Ru$_{2}$CoCu$_{4}$Al (space group R3m)
functional: DFT (r2SCAN)
electronic density of states near the Fermi level (within about 0.4 eV): 0.543 states/eV per atom
spin polarization P close to the Fermi level: -7.31 %
max. atomic spin moment m$_{s}$: 2.110 μB